DFT results

compound & symmetry & case & functional & remark & result \\
\hline
SbSe2 & C2/m, no. 12 & - & r2SCAN+rVV10 & - & bulk elastic modulus 29 GPa \\
BeAg2SiS4 & I-4, no. 82 & (112) slab & r²SCAN & - & surface energy γ 0.56 J/m2 \\
Zr4Ti2SnTcSe16 & C2/m & - & r2SCAN+rVV10 & the magnetic order is undecided & total magnetic moment per atom 0.12 Bohr magnetons per atom \\
GaAl3P4 & P3m1 & (11-20) surface & r²SCAN & - & surface energy γ 0.91 J/m2 \\
Al47LaSi16 & I4/mmm, no. 139 & - & r²SCAN & - & ρ 3.06 g/cm3; energy above the convex hull of competing phases 188 meV atom⁻¹; cohesive energy (E_coh) 3.71 eV per atom; density of states at the Fermi energy 0.39 per eV per atom \\
VBO4 & I-4, no. 82 & - & G₀W₀@r2SCAN & - & lowest direct Eg^QP (G0W0 from r2SCAN) 5.30 eV; Eg,dir − Eg (G0W0 on r2SCAN) 0.00 eV \\
HgZn2Si3As6 & Pna21 & - & r²SCAN & - & calculated VBM–CBM gap 1.28 eV \\
Pb26RbSe26F & Fm-3m, no. 225 & - & r²SCAN & - & ρ 7.89 g/cm3; energy above the convex hull of competing phases 19 meV atom⁻¹; cohesive energy (E_coh) 3.34 eV per atom \\
Al2InScO6 & P-3m1, no. 164 & - & r²SCAN & - & modulus of rigidity 101 GPa; modulus of elasticity in tension 262 GPa \\
LiUO2(AsO4)·4H2O & P4/n, no. 85 & - & r2SCAN+D4 & - & bulk elastic modulus 32 GPa \\
AlCa2O3Cl & P4/nmm, no. 129 & - & r2SCAN+rVV10 & - & bulk elastic modulus 72 GPa \\
Pd5Sr & P6/mmm, no. 191 & (21-31) slab & r²SCAN & - & surface energy γ 1.42 J/m2 \\
VSbO5 & P-1 & - & r²SCAN & - & bulk elastic modulus 61 GPa \\
Cu3Pt2Ta2O12 & Pn-3 & - & r2SCAN+U & - & V/N 11.0 Å³ per atom \\
BiLaNaSb3O11 & P23, no. 195 & - & r²SCAN & - & total magnetic moment per atom 0.00 Bohr magnetons per atom \\
Al4B6O15 & P21 & - & G₀W₀@r2SCAN & - & calculated G0W0 band gap 8.51 eV \\
Ba9Na13K5O18 & P31m, no. 157 & - & r2SCAN+rVV10 & - & V/N 17.9 Å³ per atom \\
N3S3F3 & R-3, no. 148 & - & derived from HSE06, and from the study of self-trapping (r2SCAN+rVV10, with the carrier's self-interaction removed), with any spin-orbit correction & - & calculated band gap (including any spin-orbit correction) minus the self-trapped hole level depth 4.17 eV \\
AgRbSiTe3 & C2/m, no. 12 & - & r2SCAN+rVV10 & - & ρ 4.65 g/cm3; cohesive energy (E_coh) 3.14 eV per atom \\
Pt4SmB & P6/mmm, no. 191 & (10-11) slab & r²SCAN & - & surface energy γ 1.61 J/m2 \\
Hf2LaSrN4 & R-3m, no. 166 & (0001) slab & r²SCAN & - & surface energy γ 1.40 J/m2 \\
Hf12Si13 & P2/m, no. 10 & - & r²SCAN & - & formation energy from the elements -0.78 eV per atom \\
In3AuNi & P3m1, no. 156 & - & r2SCAN+rVV10 & - & bulk elastic modulus 100 GPa \\
TaVO4 & P-421m & - & r2SCAN+rVV10 & - & ρ 7.48 g/cm3; energy above the convex hull of competing phases -41 meV atom⁻¹; cohesive energy (E_coh) 7.11 eV per atom \\
Tl3Ni6S8 & Amm2 & - & r²SCAN & - & formation energy from the elements -0.46 eV per atom \\
Ca4Ni13 & R-3m & - & r²SCAN & - & V/N 14.9 Å³ per atom \\
Al2Sc4O9 & P-3c1, no. 165 & - & HSE06 & - & calculated VBM–CBM gap 6.20 eV \\
Li2CdSi2Te2Se4 & Fdd2 & - & r2SCANh & - & calculated VBM–CBM gap 2.98 eV \\
LaBi7Fe6B14O42 & R-3, no. 148 & - & HSE06 & - & total magnetic moment per atom 0.00 Bohr magnetons per atom \\
In2Se3 & Cc, no. 9 & - & the study of doping limits (r2SCAN+rVV10, against HSE06's band edges) & - & p-type doping limit relative to the valence band maximum 0.12 eV; upper limit of the Fermi level under n-type doping, measured down from the CBM -0.56 eV \\
In17GdAs6TeSe35 & P1, no. 1 & - & r2SCAN+rVV10 & - & bulk elastic modulus 26 GPa \\
ZnNiY2 & Amm2, no. 38 & - & r²SCAN & - & modulus of rigidity 15 GPa; modulus of elasticity in tension 43 GPa \\